Al5GaIr6 (Cmmm)
functional: DFT-r2SCAN
density: 13.94 g/cm³
mean distance to the nearest neighbour: 2.590 Å
lattice constant a: 4.241 Å
lattice constant b: 12.73 Å
lattice constant c: 5.991 Å
mean distance from the Ir site to its 8 nearest neighbours: 2.597 Å

SnI3F (Pnma), at 4.5 GPa
functional: r2SCAN+D3(BJ)
density: 5.767 g/cm³
mean distance to the nearest neighbour: 2.440 Å
mean distance from the Sn site to its first shell of neighbours: 2.117 Å

HgLi2SiSe4 (Pmn21)
functional: DFT-r2SCAN
density: 4.796 g/cm³
mean distance to the nearest neighbour: 2.384 Å
lattice constant a: 8.065 Å
lattice constant b: 7.118 Å
lattice constant c: 6.736 Å
mean distance from the Li site to its 4 nearest neighbours: 2.537 Å

Ga2Ni2PdRh (P4mm)
functional: DFT-r2SCAN
density: 9.771 g/cm³
mean distance to the nearest neighbour: 2.437 Å
lattice constant a: 3.552 Å
lattice constant c: 6.278 Å
mean distance from the Ga site to its 9 nearest neighbours: 2.490 Å

C6H6In2F2S4 (P-1), under 1 GPa
functional: HSE06+D3
density: 2.710 g/cm³
mean distance to the nearest neighbour: 1.380 Å
mean distance from the S site to its first shell of neighbours: 1.344 Å

SnZnAg2S2Te2 (Aem2)
functional: DFT-PBEsol
density: 5.645 g/cm³
mean distance to the nearest neighbour: 2.465 Å
lattice constant a: 8.442 Å
lattice constant b: 8.706 Å
lattice constant c: 11.51 Å

Ag2SbGaTe4 (C2)
functional: DFT-r2SCAN
density: 5.607 g/cm³
mean distance to the nearest neighbour: 2.729 Å

CCl3F (Pnma)
functional: r2SCAN+D3(BJ)
density: 2.030 g/cm³
mean distance to the nearest neighbour: 1.597 Å
lattice constant a: 8.330 Å
lattice constant b: 9.100 Å
lattice constant c: 5.930 Å
mean distance from the Cl site to its first shell of neighbours: 1.767 Å

GaMg2CuTe4 (I-42m)
functional: DFT-r2SCAN
density: 4.716 g/cm³
mean distance to the nearest neighbour: 2.662 Å
lattice constant a: 6.225 Å
lattice constant c: 12.58 Å
mean distance from the Mg site to its 4 nearest neighbours: 2.777 Å

MoSnSSe3 (Pm)
functional: r2SCAN+rVV10
density: 5.719 g/cm³
mean distance to the nearest neighbour: 2.515 Å
lattice constant a: 5.870 Å
lattice constant b: 3.555 Å
lattice constant c: 6.735 Å
β of the conventional cell: 92.19 °

Cd2Hg3Te5 (R-3m)
functional: DFT-PBEsol
density: 8.951 g/cm³
mean distance to the nearest neighbour: 2.996 Å
lattice constant a: 4.236 Å
lattice constant c: 52.46 Å
mean distance from the Cd site to its 6 nearest neighbours: 2.990 Å

AgVZr2 (P4/mmm)
functional: DFT-r2SCAN
density: 7.382 g/cm³
mean distance to the nearest neighbour: 2.881 Å
lattice constant a: 3.237 Å
lattice constant c: 7.326 Å
mean distance from the V site to its 8 nearest neighbours: 2.828 Å